First-principles data

gaseous Mo(CO)3, name: tricarbonylmolybdenum by r2SCAN-D4//ωB97X-D3(BJ) => vertical IE 8.34 eV, adiabatic ionization potential 8.21 eV
gaseous SbH2(iPr), name: dihydrido(isopropyl)antimony by CCSD(T)//ωB97X-D3(BJ) (remark: not checked against measurements) => vertical IE 8.84 eV, adiabatic ionization potential 8.38 eV
gaseous HfBr(NMe2)3, name: bromotris(dimethylamido)hafnium by B2GP-PLYP-D3(BJ)//ωB97X-D3(BJ) (remark: not checked against measurements) => vertical IE 8.15 eV, adiabatic ionization potential 7.45 eV
gaseous c-C5H10, name: cyclopentane by ωB97M-V//ωB97X-D3(BJ) => vertical IE 11.11 eV, adiabatic ionization potential 10.10 eV
gaseous WFCl, name: chlorofluorotungsten by PBE0-D3(BJ)//ωB97X-D3(BJ) (remark: not checked against measurements; includes a large, rough spin-orbit shift; a ground state's spin is unsure) => vertical IE 8.18 eV
gaseous CoMe(CO), name: carbonyl(methyl)cobalt by ωB97M-V//ωB97X-D3(BJ) (remark: not checked against measurements) => vertical IE 8.37 eV, adiabatic ionization potential 7.73 eV
gaseous GeCl3(OtBu), name: (tert-butoxy)trichlorogermane by ωB97M-V//ωB97X-D3(BJ) (remark: not checked against measurements) => vertical IE 10.53 eV, vertical EA 0.04 eV, adiabatic electron affinity EA_ad 1.58 eV, VDE (anion) 3.33 eV
gaseous Mo(PhEt), name: (ethylbenzene)molybdenum by r2SCAN-D4//ωB97X-D3(BJ) (remark: not checked against measurements) => vertical IE 5.65 eV, adiabatic ionization potential 5.64 eV, vertical EA 0.56 eV, adiabatic electron affinity EA_ad 0.63 eV, VDE (anion) 0.59 eV
gaseous NbF5, name: niobium pentafluoride by r2SCAN-D4//ωB97X-D3(BJ) (remark: not checked against measurements) => vertical IE 13.97 eV, adiabatic ionization potential 13.21 eV, vertical EA 0.81 eV, adiabatic electron affinity EA_ad 1.54 eV, VDE (anion) 2.10 eV
gaseous Ir(OMe), name: methoxoiridium by r2SCAN-D4//ωB97X-D3(BJ) (remark: not checked against measurements; not a one-electron transition, so may not be a spectrum's first strong band) => vertical IE 8.28 eV
gaseous GaCpMe, name: (cyclopentadienyl)(methyl)gallium by CCSD(T)//ωB97X-D3(BJ) (remark: not checked against measurements) => vertical IE 6.81 eV, adiabatic ionization potential 5.35 eV, vertical EA 0.90 eV, EA (adiabatic, to the rearranged anion) 1.70 eV, anion VDE (rearranged anion structure) 2.43 eV
gaseous Hf(OiPr)4, name: tetraisopropoxohafnium by PBE0-D3(BJ)//ωB97X-D3(BJ) (remark: not checked against measurements) => vertical IE 8.71 eV, adiabatic ionization potential 8.48 eV
gaseous AsH(NHMe)2, name: bis(methylamino)arsine by r2SCAN-D4//ωB97X-D3(BJ) (remark: not checked against measurements) => vertical IE 8.06 eV, adiabatic ionization potential 7.59 eV
gaseous AlCl3(NHMe2), name: trichloro(dimethylamine)aluminium by PBE0-D3(BJ)//ωB97X-D3(BJ) (remark: not checked against measurements) => vertical IE 10.33 eV, adiabatic IE to a weakly bound cationic complex of fragments 9.47 eV
gaseous Zn(NMe2), name: (dimethylamido)zinc by CCSD(T)//ωB97X-D3(BJ) (remark: not checked against measurements) => vertical IE 7.59 eV, adiabatic ionization potential 7.38 eV, vertical EA 1.25 eV, adiabatic electron affinity EA_ad 1.42 eV, VDE (anion) 1.65 eV
gaseous SnH(OH)3, name: hydridotrihydroxotin by r2SCAN-D4//ωB97X-D3(BJ) (remark: not checked against measurements) => vertical IE 10.44 eV, adiabatic ionization potential 9.97 eV, adiabatic electron affinity EA_ad 0.77 eV, VDE (anion) 2.09 eV